isolated Co atom on a WSe₂ monolayer under 3% in-plane biaxial tensile strain
functional: transition-state theory on HSE06//r2SCAN+rVV10 with r2SCAN+rVV10's prefactor
remark: the same calculation in r2SCAN+rVV10 missed its lab check on barriers; the adatom is metastable, as it's lower once it enters or rearranges the surface; assumes that the spin changes freely along the path
hopping rate per path in the easiest direction at 25 °C: 4.8e+09 s⁻¹
hopping rate per path in the easiest direction at 100 °C: 2.5e+10 s⁻¹
hopping rate per path in the easiest direction at 250 °C: 1.7e+11 s⁻¹
hopping rate per path in the easiest direction at 400 °C: 4.8e+11 s⁻¹

alpha-Al2O3 in R-3c, vanadium (V, which isn't a vacancy) on Al's site, charge -1, spin 3/2, about C3 symmetry, nucleus: Al with 6 O at 1.84 to 2.01 Å, 2.78 Å from the atom with the most spin, mean of 3 alike
functional: DD-PBE0 on HSE06 geometries
²⁷Al CQ: 1.71 MHz
Voronoi atomic spin population ρ: 0.004 electrons